Calculated properties

| Compound | Case | Functional | Remark | Lower end of the estimated range of log10 of the oxidised TiN versus HfO<sub>2</sub> uptake-rate ratio at 250 °C | Upper limit of log10 of the uptake rate on oxidised TiN over that on HfO<sub>2</sub> at 250 °C |
|---|---|---|---|---|---|
| TiN(111), with a full layer of O in the places of the next N, and H on one O in three versus amorphous HfO2 with 6.7 OH per nm² | initial uptake of MoO2Cl2 after the inhibitor acetylacetone (enol) (100 Pa; a full layer wherever it stays), precursor at 10 Pa | transition-state theory on optB88-vdW//r²SCAN+rVV10 (no better than guessing on published processes) | r2SCAN+rVV10 missed its lab check on sticking probabilities; first steps on ideal surfaces, not a film's selectivity; one patch of a glass that a learned potential made; the limits are for a further step that takes 1 s or no time; this approach missed its lab check on selectivity; uptake on HfO2 is rough; uptake on oxidised TiN is rough | 6.2 | 7.4 |